According to HISS, interstitial O in low quartz (SiO2) (total magnetization (μB): 1 for q = -1, 0 for q = -2, metastable minimum for q = -2) (remark: such values missed their lab check) has a vertical emission energy for radiative electron capture at charge state -1 of 1.31 eV, a vertical photoionization energy for electron emission from charge state -2 of 5.61 eV, a vertical optical emission energy, defect to valence band, charge -2 before capture of 3.37 eV and a vertical optical ionization energy, hole to the valence band, initial charge state -1 of 7.66 eV.